Computed values

[LDA (CP2K, unrelaxed, basis: double-ζ polarised, grid ry: 600, mesh ang: 30, reach ang: 12, transmission mesh ang: 130)] Σ9(221) interface in a bicrystal of molybdenum: specific grain boundary resistance = 0.886 fΩ m²
[r²SCAN (CP2K, on a learned potential's structure, mesh ang: 28, transmission mesh ang: 130)] Cu Σ17(410) GB with a tight-site vacancy: specific grain boundary resistance = 0.147 fΩ m²
[r²SCAN (our DFT code, on a learned potential's structure)] Σ27(552) grain boundary in Mo (second configuration) with C at interstitial site 2 and substitutional C at the loose site: specific grain boundary resistance = 1.066 fΩ m²
[r²SCAN (CP2K, on a learned potential's structure, f shell: True, mesh ang: 28, transmission mesh ang: 130)] (202̄1) grain boundary in ruthenium doped interstitially with oxygen at position 3: specific grain boundary resistance = 0.575 fΩ m²
[LDA (CP2K, on a learned potential's structure, mesh ang: 28, transmission mesh ang: 130)] (101̄3) grain boundary in ruthenium with interstitial carbon at both site 1 and site 3: specific grain boundary resistance = 0.618 fΩ m²
[r²SCAN (our DFT code, on a learned potential's structure)] grain boundary on the (112̄2) plane in Ru: specific grain boundary resistance = 0.384 fΩ m²
[r²SCAN (CP2K, on a learned potential's structure, mesh ang: 28, transmission mesh ang: 130)] a Σ9(221) grain boundary in Cu with S in hole 2: specific grain boundary resistance = 0.69 fΩ m²
[LDA (SIESTA, on a learned potential's structure, single-ζ)] Σ3(112) Cu GB with O inserted in cavity 1: specific grain boundary resistance = 1.142 fΩ m²